DFT results

When Fe2GeS4 [Pnma] is calculated with r2SCAN, the single-axis rms displacement u_rms (Fe, 298 K) is 0.104 Å, the single-axis rms displacement u_rms (Ge, 298 K) is 0.086 Å and the single-axis rms displacement u_rms (S, 298 K) is 0.092 Å.